Computed values

hydroxylated m-HfO2(-111) (2.3 nm⁻² terminal OH, 2.3 nm⁻² bridging OH) with 1.5 nm⁻² adsorbed HCl, reaction HCl(g) → HCl(surface, split or whole), cell area 1.31 nm² / RPBE//r2SCAN+rVV10 (remark: not checked against measurements) / mean energy of reaction for building up this coverage from zero: -1.20 eV / interval-averaged reaction energy (coverage from 0.8/nm² to the current coverage): -1.13 eV